DFT results

PBE+D3(BJ) run on TiS2 (P-3m1) finished: average vF = 3.314 10⁵ m/s